{"compound": "Al2LuO6Sc", "space_group": "Pmc2_1", "system": "gap: G0W0", "method": "r2SCAN with the gap of G0W0@r2SCAN, with independent particles", "highest principal refractive index n_max (λ → ∞)": 1.87, "oscillator energy in the single-oscillator model of refractive index dispersion [eV]": 13.1}
{"compound": "CuSi2N3", "space_group": "Cmc21", "method": "r2SCAN+rVV10 with the gap of HSE06, with independent particles", "highest principal refractive index n_max (λ → ∞)": 2.17, "oscillator energy in the single-oscillator model of refractive index dispersion [eV]": 9.3}
{"compound": "B22P3SeS3", "space_group": "P-3m1", "method": "r2SCAN with the gap of HSE06, with independent particles", "highest principal refractive index n_max (λ → ∞)": 2.57, "oscillator energy in the single-oscillator model of refractive index dispersion [eV]": 7.7}
{"compound": "AgAlP2S6", "space_group": "P2/c", "method": "r2SCAN with the gap of HSE06, with independent particles", "highest principal refractive index n_max (λ → ∞)": 2.64, "oscillator energy in the single-oscillator model of refractive index dispersion [eV]": 6.1}